Formula, Symmetry, Functional, Bandgap calculated with spin–orbit coupling (SOC) [eV], expt.
cubic HfRuRhGa intermetallic, "F-43m, #216", HSE, 0.00, -
monoclinic LaSb2P, "Pm, #6", HSE, 0.00, -
tetragonal SrAu3Ga intermetallic, "I4mm, #107", r²SCAN, 0.00, -
Ba2SnGe2, Cmmm, r²SCAN, 0.00, -
RbNa5Be8O11, P-1, HSE, 5.54, -
Y2NiSn2, C2/m, r²SCAN, 0.00, -
hexagonal Nb4SbS8, "P6_3/mmc, #194", HSE, 0.00, -
PuPt2, Fd-3m, r²SCAN, 0.00, "band gap = 0 eV (MgCu2 type, metallic, no gap)"
TiPd2Au, P4/mmm, r²SCAN, 0.00, -
hexagonal BaIrGa intermetallic, "P6_3/mmc, #194", r²SCAN, 0.00, -
ThCr2Si2-type SrPd2Sb2, I4/mmm, HSE, 0.00, "band gap = 0 eV (ThCr2Si2 type, a metal, no gap)"
Sc6P2Te3S, C2/m, HSE, 0.00, -